TiBe2Si2 [P4/mmm]; r2SCAN meta-GGA; volume 12.5 Å³ per atom
monoclinic Hf4Lu2O11 [C2/m, #12]; r2SCAN meta-GGA; volume 11.8 Å³ per atom
rhombohedral GaLuO3 [R3c, #161]; HSE06 hybrid DFT; volume 11.2 Å³ per atom
CsKTa2O6 [P4/mmm]; r²SCAN+rVV10; volume 13.2 Å³ per atom